First-principles data

According to r2SCAN, a (100) slab of Ca2Sr3Ba4 [No. 12] (9.0 Å film) has a work function of 2.22 eV. At the HSE12s level, a (001) slab of MgSi2O5 [No. 63] (14.4 Å film) shows an ionization potential of 8.76 eV. At the r2SCAN level, Al substituting for Sn in Au2Cu2Sn [P4/mbm] (1 in 6) shows a density of states within about 0.4 eV of the Fermi level of 0.267 states/eV per atom. At the PBEsol level, a (10-10) slab of NiIr [No. 166] (5.3 Å film) shows a density of states within about 0.2 eV of the Fermi level of 1.757 states/eV per atom, a spin polarisation near the Fermi level of -11.17 % and a largest spin moment on one atom of 0.540 μB.